Simulation summary

r2SCAN ΔSCF on r2SCAN+rVV10 geometries run on monoclinic HfO2(-111) fluorinated to 18.3 F atoms/nm², surface Hf atom (bonded to 4 O and 4 F; 2.4 Å below the adsorbate-free surface's top heavy atom; one of 3 alike) beside intact adsorbed Ta(NMe2)5, adsorbed at an areal density of 0.76/nm² (remark: its lab check passed, but had no case like this; the surface is metastable, as it has a lower form; a bond of the surface opens; less sure for a transition metal in a compound) finished: initial-state contribution to the Hf 4f7/2 core-level shift relative to the substrate peak = 0.63 eV